Computed values

Formula & Space group & System & Functional & Reciprocal of the direction-averaged inverse hole effective mass [m_e] \\
\hline
SnGe$_2$SiO$_8$ & Cmm2, orthorhombic & +2% biaxial strain parallel to (001) & vdW-DF-cx & 1.490 \\
TiSi$_2$O$_6$ & C222, orthorhombic & - & DFT (LDA) & 2.056 \\